Computed values

With DFT (r2SCAN), we obtain for CdSnGeO2Br2 (Cm) (remark: doubtful: it includes the strain energy of another functional's geometry) a mixing energy relative to CdSn2O2Br2 and CdGe2O2Br2 in the C2/m structure of 1.788 meV atom⁻¹.